Computed values

1. trigonal Co2Ga2Se5 (space group P-3m1): LDA (remark: doubtful) bulk modulus B 52 GPa
2. orthorhombic titanium monosilicide (TiSi) (space group Cmmm): r2SCAN atomic volume 14.4 Å³ per atom